Calculated properties

[DFT (r2SCAN)] Ni2Al3 [P-3m1], vacancy-mediated Li diffusion, on Al's site, paired with a vacancy of Al (remark: in the lowest pair an atom of Ni has filled the Al vacancy and left its own site empty): Bader charge on Li in the most stable configuration = 0.85 e, μ(Li) in the lowest-energy state = 0 Bohr magnetons, relaxation volume Ω_rel of the lowest-energy state = -4.5 Å^3, closest Li-Ni contact in the lowest-energy structure = 2.52 angstrom, closest Li-Al contact in the lowest-energy structure = 2.86 angstrom
[DD-PBE0 on HSE06 geometries] zircon (ZrSiO4), Va(O)-F(O) pair, charge -2, spin 1/2, about Cs symmetry, nucleus: Zr with 7 O at 2.23 to 2.79 Å and 1 Si at 2.52 Å, with the most spin (remark: hardly checked against measurements for such a metal; the orbital term is left out, and may be large; the isotropic part lacks core polarization): ⁹¹Zr dipolar hyperfine term T (A∥ = a_iso + 2T) = 16.8 MHz
[r2SCAN with HSE06 band edges] MgZn7Se8 [F-43m], Sb(Mg), an ordered alloy, with the pure elements as reservoirs (remark: not checked against measurements): energy of defect formation with the Fermi level at the gap centre = 3.96 eV, defect charge state q (EF at midgap) = 1 e
[transition-state theory with Eckart tunneling on PBE0-D3(BJ)//ωB97X-D3(BJ)] gas-phase ligand exchange Ti(N(CH3)2)3Cp + Al(CH3)3 → Ti(N(CH3)2)2(CH3)Cp + Al(N(CH3)2)(CH3)2 (remark: not checked against measurements; overstated, as the saddle lies below the reactants): log₁₀[k∞(100 °C)/(cm³ molec⁻¹ s⁻¹)] = -18.7, log₁₀[k∞(200 °C)/(cm³ molec⁻¹ s⁻¹)] = -18.5, log₁₀[k∞(300 °C)/(cm³ molec⁻¹ s⁻¹)] = -18.3, log₁₀[k∞(400 °C)/(cm³ molec⁻¹ s⁻¹)] = -18.1
[rev-vdW-DF2 with HSE06 band edges] Al8SbAs7 [F-43m], W(Al), an ordered alloy, on the 16e site with 3 As + 1 Sb neighbours at a mean 2.49 Å, with the pure elements as reservoirs (remark: not checked against measurements): energy of defect formation with the Fermi level at the gap centre = 3.90 eV, defect charge state q (EF at midgap) = 1 e
[LAK on r2SCAN geometries] amorphous In-Ga-O with In:Ga = 3:1, O atom (bonded to 2 In and 2 Ga at 1.83 to 2.37 Å), defect-free, quenched sample 5 (remark: such values missed their lab check; a learned potential made the glass; the sign means little, as η is near 1): ¹⁷O NMR quadrupolar coupling parameter C_Q = -2.76 MHz
[ωB97M-V without VV10//ωB97X-D3(BJ)] gaseous LaCl2(NHtBu), name: (tert-butylamido)dichlorolanthanum (remark: not checked against measurements): mean electronic polarisability at zero frequency = 19.8 Å^3
[ωB97X-D3(BJ)] ligand-exchange reaction Pt(CH2CHCH2)2(g) + SiH3N(CH3)2(g) → Pt(CH2CHCH2)(N(CH3)2)(g) + SiH3CH2CHCH2(g): ΔS_rxn at 298 K and 1 bar = 25.3 J/(mol K), ZPE contribution to the enthalpy of reaction = -1.8 kJ mol⁻¹
[DFT (r2SCAN)] amorphous In-Ga oxide (In:Ga = 1:5), Ga atom (bonded to 4 O; 3.97 Å from the defect) at an O vacancy (charge +2; the missing O was bonded to 1 In and 2 Ga; nearest metals Ga at 2.5 Å, In at 2.7 Å, In at 3.4 Å, Ga at 3.6 Å and Ga at 3.7 Å) (remark: such values missed their lab check; a learned potential made the glass; includes a lasting rearrangement of the glass): C_Q(⁷¹Ga) = 8.4 MHz, quadrupolar asymmetry parameter ηQ = 0.41
[rev-vdW-DF2] the reaction AlCpCl* → Al(Cp)* + Cl* on Al-terminated NiAl(100) (remark: this method missed its lab check; an adsorbate's ring lies on the surface, and has nearly left its metal): activation energy (Ea) relative to the adsorbed reactant state = 0.41 eV
[PBEsol on r2SCAN+rVV10 geometries] perovskite SrHfO3 with 1 Zn for Hf and 1 O vacancy in 8 formula units, lowest arrangement found, stress-free, space group P1, pseudocubic axes a ≤ b ≤ c (remark: not checked against measurements): average BEC of Zn along a = 1.51 e, average Zn Born charge Z* parallel to b = 2.75 e, average Born effective charge of Zn along the c axis = 2.77 e, average BEC of O along a = -2.56 e, average O Born charge Z* parallel to b = -2.66 e, average Born effective charge of O along the c axis = -2.67 e
[TASK on r2SCAN geometries] GaSb (F-43m) at a substitutional C doping level of 5.5×10²⁰ cm⁻³ (Ga-site dopant fraction x = 3.12%), periodic array of neutral dopants, at the undoped r2SCAN+rVV10 lattice, no spin-orbit coupling (remark: not checked against measurements; its carriers are neither clearly free nor bound): energy of the L valley above the CBM (undoped) = 0.225 eV, energy above the CBM of the electron valley 0.81 of the way from the zone center to X, without doping = 0.684 eV
[LAK on r2SCAN geometries] non-crystalline In–Ga–Zn oxide with [In]:[Ga]:[Zn] = 1:3:6, O atom (bonded to 1 Ga and 2 Zn at 1.83 to 1.93 Å), defect-free, quenched sample 8 (remark: such values missed their lab check; a learned potential made the glass): ¹⁷O NMR quadrupolar coupling parameter C_Q = 3.91 MHz
[DFT (r2SCAN)] V_O defect in the interface region of HfSiO4 on Si(001), 7.4 Å into the amorphous HfSiO4 from interface 2, the lower (001) face of Si against HfSiO4, at a site bonded to 1 Hf + 1 Si, Fermi level at the VBM of Si, against O2 molecules (remark: one site in one model; not converged with the cell's size; a lower structure may be missing; not checked against measurements): defect formation energy in charge state +2 = 6.23 eV
[hybrid DFT (HSE06)] θ-alumina, F(O), on the O site with 3 Al neighbours at a mean 1.79 Å, net spin 0 μB at charge +1 and 1 μB at charge 0, in a metastable form at charge +1 (remark: one charge is never the lowest (negative U)): configuration-coordinate difference ΔQ between the q = +1 and q = 0 equilibrium geometries = 3.02 amu^½ Å, maximum displacement of any atom between the q = +1 and q = 0 geometries = 0.46 angstrom
[B3LYP-D4/C-PCM] intermediate of HF/H3O⁺-mediated Al-O bond scission in AlCl2(H2O)-OAl(OH)2(H2O), a cluster model of Al2O3, in aqueous solution, 3 further explicit waters, etchant at 1 mol/L, its parts already together, a path on which the metal first binds the new group; at this point: with the bond whole and a new group other than water on the metal: length of the Al–O bond to the leaving group = 1.878 angstrom, Al–F distance to the incoming group = 1.792 angstrom, angle between the newly formed bond and the leaving-group bond = 93 deg
[ωB97X-D3(BJ)] ligand-exchange pathway from RhCl3 + BBr3 to RhBrCl2 + BBr2Cl in the gas phase (remark: a ground state's spin is unsure): distance between the Rh and Cl atoms of the reacting bond in the first reactant = 2.16 angstrom, first-reactant Mayer bond order for the Rh–Cl bond that undergoes reaction = 1.09, Hirshfeld atomic charge on rhodium in reactant 1 = 0.47 e
[G0W0@ωB97X-D3(BJ)//ωB97X-D3(BJ)] gaseous WF6(thf), name: hexafluoro(tetrahydrofuran)tungsten (remark: not checked against measurements): binding energy of occupied level 19 counted down from the HOMO, degenerate levels counted once = 17.8 eV, binding energy of occupied level 20 counted down from the HOMO, degenerate levels counted once = 18.1 eV, binding energy of occupied level 21 counted down from the HOMO, degenerate levels counted once = 18.3 eV, binding energy of occupied level 22 counted down from the HOMO, degenerate levels counted once = 18.8 eV, binding energy of occupied level 23 counted down from the HOMO, degenerate levels counted once = 20.9 eV, binding energy of occupied level 24 counted down from the HOMO, degenerate levels counted once = 20.9 eV
[DFT (r2SCAN)] amorphous Ga-Zn-O with Ga:Zn = 1:1, 15 O atoms (those within 4 Å of the defect) at an O vacancy holding one H (charge -1; as H on metal; the missing O was bonded to 2 Ga and 1 Zn; nearest metals Zn at 1.7 Å, Ga at 1.7 Å, Ga at 2.1 Å, Zn at 3.4 Å and Ga at 3.5 Å) (remark: not checked against measurements; a learned potential made the glass; metals trap two of the electrons; without the cell's charged background, about 0.2 eV higher per unit of positive charge): mean initial-state ΔEB(O 1s) relative to the same atoms with no defect = -0.10 eV
[r2SCAN+rVV10] a-SiO2 (4.1 F/nm²), C atom (bonded to 3 H and C; one of 2 alike) of intact adsorbed Hf(MeCp)2Me(OMe), coverage 0.69 per nm² (remark: one small patch, and a learned potential made the glass; the surface is metastable, as it has a lower form; partly dissociated, with a bond stretched by over 18%): bonded C–H distance = 1.09 angstrom, C-C bond distance = 1.49 angstrom, vertical distance above the highest heavy atom of the adsorbate-free surface = 2.1 angstrom
[DFT (r2SCAN)] InGaZnO4 (IGZO) [P2/m], N(O)-Li(Zn) pair, with its cations ordered, on the O site with 2 Ga + 2 Zn neighbours at a mean 2.03 Å, net spin 1 μB at charge +1 and 0 μB at charge 0 (remark: one charge is never the lowest (negative U); the spin is unsure; such values missed their lab check): effective vibrational energy ħΩ of the charge +1 state along the +1/0 configuration coordinate = 31 meV, energy released on relaxing charge state 0 from the equilibrium geometry of charge state +1 to its own = 1.29 eV, Huang–Rhys S of the final charge state 0 after a vertical transition at the geometry of charge state +1 = 39, effective vibrational energy ħΩ of the charge 0 state along the +1/0 configuration coordinate = 29 meV
[PBE0-D3(BJ)//ωB97X-D3(BJ)] protonolysis channel of the gas-phase ReF6 + CH3CH(CH3)OH reaction leading to Re(CH3CH(CH3)O)F5 + HF (remark: the same calculation in ωB97M-V missed its lab check on transition metals' reaction enthalpies; strong spin-orbit coupling is left out): ΔHr(T = 298 K) = -59.6 kJ mol⁻¹
[hybrid DFT (HSE06)] zinc-blende GaAs [F-43m], interstitial Pt, net spin 1 μB at charge +1 and 0 μB at charge 0: configuration-coordinate difference ΔQ between the q = +1 and q = 0 equilibrium geometries = 4.95 amu^½ Å, maximum displacement of any atom between the q = +1 and q = 0 geometries = 0.26 angstrom
[r2SCAN-D4/SMD//B3LYP-D4] the aqueous cleavage of the Si-O bond of SiF-O at a corner of the prism Si6O9, on the edge between its two triangles, whose other corners bear H (a cluster model of SiO2) by HF2⁻, 3 further explicit waters, etchant at 1 mol/L, associative path (remark: this method missed its lab check; the change with temperature is unreliable): log10(k_Eyring/s⁻¹) per bond at 80 °C with 1 mol/L etchant = 6.1
[DFT (r2SCAN)] Ta [P42/mnm], S migration by the interstitial mechanism, at the highest saddle for diffusion along [001], S next to 6 Ta, host Ta displaced off the lattice sites: minimum S-Ta distance = 2.22 angstrom, S–vacancy distance (vacancy on the nearest ideal Ta site) = 1.53 angstrom, site-to-site distance d for the S jump = 1.67 angstrom
[DD-r2SCAN] cubic Y2O3 [Ia-3], Ca on Y's site next to Si on Y's site, in its lowest form at each charge (remark: the pair may not be bound; not checked against measurements): charge-state -2 relaxation volume, Fermi level pinned to the valence band edge = 3.4 Å^3, Ω_rel for q = -2 with EF at the conduction-band minimum = -5.9 Å^3, (dE_f/dε_∥)_min over orientations, (001) biaxial strain, tension positive, q = -2, EF = E_VBM = -56 meV/%, (dE_f/dε_∥)_max over orientations, (001) biaxial strain, tension positive, q = -2, EF = E_VBM = -17 meV/%, lowest slope of formation energy vs. tensile strain among defect orientations, uniaxial stress along [110], charge -2, Fermi level at the valence band maximum = -88 meV/%, maximum strain derivative of the defect formation energy over orientations, uniaxial tension along [110], charge state -2, Fermi level at the VBM = 68 meV/%
[r2SCAN+rVV10] amorphous Si3N4 substrate covered with NH2 at 4.3 per nm² and NH at 4.3 per nm², etch step (*N)Si(OH)3 + H2O(g) + H2O(g) → *NH + H2O(g) + Si(OH)4(g) (H2O breaking the last Si-N back bond, with a second H2O as the proton's relay; once the site has reacted with 2 H2O), at the Si that starts bonded to O at 1.62, O at 1.64, O at 1.64 and N at 1.75 Å, whose 1.75 Å bond breaks, 1.16 nm² cell (remark: one patch of a glass that a learned potential made; one site of one small amorphous model; the surface is metastable, as it has a lower form): change in zero-point energy from the adsorbed reactant to the transition state = -0.02 eV, ZPE correction to ETS (referenced to the separated reactants) = 0.15 eV, change in zero-point energy on co-adsorption of the two molecules before they react = 0.17 eV
[DFT (r2SCAN)] Ni-site Ru at the commensurate NiAl(110)/TaN(0001) heterointerface, with TaN in the WC structure type and Ta-terminated, most stable site, one solute atom per 1.51 nm², matched at 13:20 surface cells, rotated by 16.1°, TaN strained by 1.5% and -0.6% (remark: an idealized interface, with no sites tried inside the TaN): distance from the Ru solute to the nearest Al atom = 2.48 angstrom, distance from the Ru solute to the nearest Ta atom = 2.65 angstrom, distance from the Ru solute to the nearest Ni atom = 2.85 angstrom, Voronoi volume of the Ru solute = 13.8 Å^3
[DFT (r2SCAN)] Ni2Si (dinickel silicide) [Pnma], freestanding (100) thin film (t = 1.23 nm), 30 atomic layers, both faces Ni-terminated and cut 0.63 Å above the next Ni layer (remark: this method missed its lab check on elements' work functions): WF = 4.79 eV
[DFT (PBEsol)] hydroxylated anatase TiO2(001), with 4.7 terminal OH per nm², band of the Ti-O stretch of OH bonded to Ti (the lower in wavenumber of 2 such; 3 modes per cell), 1.3 nm² cell (remark: not checked against measurements; the real surface's full reconstruction is left out): per-cell infrared absorption intensity for light polarized normal to the surface = 18 km/mol
[r2SCAN on HSE06 geometries] Si (silicon), Se(Si)-B(Si) pair, charge 0, spin 1/2, about Cs symmetry, nucleus: Si with 4 Si at 2.36 Å, 8.07 Å from the atom with the most spin, mean of 2 alike (remark: probably depends on the cell's size): spin-up minus spin-down electron count in the atom's Voronoi cell = 0.006 electrons
[r2SCAN+rVV10 on rev-vdW-DF2 geometries] adsorbate-free Al(111) surface, ordered monolayer of the carboxylic acid C12H24O3 (R-COOH → RCOO* + ½ H2, R = 11-hydroxyundecyl), 4.84 molecules per nm², 1 per cell (remark: not checked against measurements): substrate workfunction (WF) before SAM deposition = 4.21 eV